Computed values

crystal & symmetry & system & functional & remark & result \\
\hline
zinc-blende InP & F-43m & Pd on In's site, in its lowest form at each charge & r²SCAN & the spin is unsure & isotropic principal value of the elastic dipole (positive if it expands the crystal) (charge 0) -5.3 eV \\
MFM capacitor at V = 0 (film: Pca21 Hf0.5Zr0.5O2 (001), both electrodes: Mo (110)) & - & 8 cation layers thick, ordered alloy under +2% biaxial strain, bcc Mo strained to match the film, abrupt interfaces, single domain, polarization relative to cubic fluorite & r²SCAN+rVV10 & the same calculation in HSE06 missed its lab check & electron barrier (interface that the polarization points toward) 1.58 eV \\
Al3InAs4 & P-43m, No. 215 & tantalum substitutional on aluminum (Ta_Al), ordered alloy, chemical potentials referenced to the elemental phases & r²SCAN with HSE06 band edges & not checked against measurements & formation energy with Fermi level in mid gap 2.65 eV; most stable charge with Fermi level in mid gap 0.00 e \\
SnSSe (S-Sn-Se from the bottom) on SnSe2 at an upper-layer sliding of 5/6 of the long cell diagonal from AbC CaB stacking & - & AbC AbC at 1/3, sites lettered bottom first, anions capitalized, common strained lattice & r²SCAN+rVV10 & not checked against measurements & energy relative to AbC AbC stacking 58.72 meV per unit cell; interlayer spacing between the facing atomic planes 3.542 Å; electrostatic potential step (vacuum above minus below) 294.5 mV \\
perovskite cell of 8 CaTiO3 units with co-substitution of 2 Ca by Nd and 2 Ti by Al & - & single SQS realization in space group Pm, no external stress, a ≤ b ≤ c in the pseudocubic frame & PBEsol on r²SCAN+rVV10 geometries & this method missed its lab check & optical permittivity along a 5.72; optical permittivity along b 5.62; optical permittivity along c 5.69 \\
amorphous indium gallium zinc oxide with an atomic ratio of In:Ga:Zn = 1:2:1 & - & O atom (bonded to 1 In, 1 Ga and 1 Zn; 3.01 Å from the defect) at interstitial H (charge +1; as a hydroxyl; nearest metals Ga at 2.4 Å, Ga at 2.5 Å, Zn at 2.9 Å, In at 3.1 Å and Ga at 3.2 Å) & r²SCAN & not checked against measurements; a learned potential made the glass; without the cell's charged background, about 0.2 eV higher per unit of positive charge; with the core hole its sign may differ & initial-state O 1s binding-energy shift (relative to its element's mean in the defect-free film) -0.49 eV; initial-state O 1s binding-energy shift (relative to the same atom without the defect) 0.06 eV \\
porous OSG low-k dielectric (SiCOH) with Si:CH3 = 3:2 (represented by Si27C18O45H54) & - & reaction Si-O + CH3OH → Si-OCH3 + H-O of one molecule with one Si-O bond, local geometry of one site selected for a low transition state: Si–O 1.61 Å, Si–O–Si 148°, 4 O nearest neighbours at the attacked Si, 2 Si at the leaving O & rev-vdW-DF2 on r²SCAN+rVV10 geometries & the same calculation in r2SCAN+rVV10 missed its lab check on reaction energies; the glass is a bond-switching model & reaction energy (from the free gas and the empty glass, negative if favourable) -0.23 eV \\
single Ir_ad on bare, dimerized Ge(100) (buckled, p(2×2)) & - & any adsorbate–surface reaction included & r²SCAN+rVV10 & this method missed its lab check; may include a change of the surface itself; an atom lies within the surface; it reacts with the surface, and a lower structure may well be missing & binding energy against the free atom (positive if bound) 6.85 eV \\
encounter complex for gas-phase conversion of ScHBr2 and AlH3 into ScH2Br and AlH2Br by ligand exchange & - & in the singlet electronic state & ωB97X-D3(BJ) & - & entropy at 298 K and 1 bar relative to the separated reactants -150.2 J/(mol K); Sc-Al distance (additional bond between the two reactants) 2.82 Å; Sc-Al Mayer bond order (additional bond between the two reactants) 0.40; H-Al distance (additional bond between the two reactants) 1.72 Å; H-Al Mayer bond order (additional bond between the two reactants) 0.49; total Hirshfeld charge on the first reactant's atoms 0.04 e \\
single Co adatom on Ga-substituted Ru(0001) (Ga in 1/4 of the top layer) & - & - & RPBE & the same calculation in r2SCAN+rVV10 missed its lab check on metal adatoms; the added element's arrangement is assumed & adsorption energy from the free atom (negative if bound) -3.381 eV \\
bixbyite Y2O3 & - & fluorine-nitrogen pair (F_O–N_O), charge -1, spin 1/2, about C1 symmetry, nucleus: O with 4 Y at 2.21 to 2.30 Å, 4.56 Å from the atom with the most spin & DD-PBE0 on HSE06 geometries & this charge is never the stable one & isotropic ¹⁷O hyperfine coupling a -16.2 MHz; axial ¹⁷O hyperfine coupling b (A∥ = a + 2b) -3.61 MHz; net spin on the atom (in its Voronoi cell) 0.069 electrons \\
amorphous gallium-zinc oxide (1:5 Ga:Zn) & - & O atom (bonded to 1 Ga and 3 Zn; 3.39 Å from the defect) at an O vacancy (charge +2; the missing O was bonded to 1 Ga and 3 Zn; nearest metals Zn at 2.3 Å, Zn at 2.4 Å, Zn at 2.5 Å, Ga at 3.1 Å and Zn at 3.4 Å) & HSE06 on r²SCAN geometries & such values missed their lab check; a learned potential made the glass; includes a lasting rearrangement of the glass & quadrupole coupling C_Q of ¹⁷O 1.86 MHz \\